Computed values

According to HSE06, neutral antisite Zr on the Se sublattice (next to 3 Li and 3 Mn) in LiZrMn₂Se₆ (P3̄m1, No. 164) (pure-element reservoirs, 30-atom supercell) (remark: doubtful: it includes the strain energy of another functional's geometry) has an E_f of 1.82 eV.
At the optB88-vdW level, a neutral Pt-on-Al antisite in PtAl4Si (P4/mmm) (24-atom cell, from the pure elements) (remark: doubtful: it includes the strain energy of another functional's geometry) shows an E_f of -0.43 eV.
At the PBEsol level, neutral antisite Mg on the Zn sublattice (site 1 of 2) in MgCdZnO₃ (P2/m, No. 10) (pure-element reservoirs, 24-atom supercell) shows an E_f of -2.77 eV.
At the HSE06 level, a neutral missing N atom in Hf₄ZnN₂S (P6̄m2, No. 187) (pure-element reservoirs, 32-atom supercell) (remark: doubtful: it includes the strain energy of another functional's geometry) shows an E_f of 3.98 eV.